Simulation summary

At the one-shot HSE06 on r²SCAN+rVV10 orbitals and geometries level, a P-3m1 hexagonal La2O3 (0001) film, free-standing, 4 cation layers (indexed on a 3.9 × 3.9 × 6.1 Å cell, 2×2 supercell, 1 × (3 O replaced by 2 N) on each face per 53 Å² cell) (remark: not checked against measurements) shows a surface energy (mean of both faces, relative to the crystal and free NH3 and H2O at 0 K) of 2.8 J/m², an energy relative to the bulk hexagonal (P-3m1) phase and free NH3 and H2O at 0 K of 1169.4 meV per cation, an energy change from the bare film (per 3 O replaced by 2 N, taking up NH3 and giving off H2O, negative if favorable) of 6.946 eV and a change in ionisation energy from the bare film (from the bulk band edge, mean of both faces) of -0.30 eV. According to r²SCAN on r²SCAN+rVV10 geometries, a freestanding Hf0.5Zr0.5O2 membrane with (010) faces and 5 cation layers, derived from the antipolar orthorhombic Pbca polymorph (indices defined for lattice constants 10.0, 5.2, 5.1 Å, hafnium and zirconium occupying alternate planes, nothing adsorbed) (remark: not checked against measurements; it may have no barrier to the lower form; only metastable) has a surface energy (mean of both faces) of 1.8 J/m², an energy relative to the bulk monoclinic (P21/c) phase of 617.4 meV per cation and a magnitude of the difference between its faces' vacuum levels of 0.88 eV.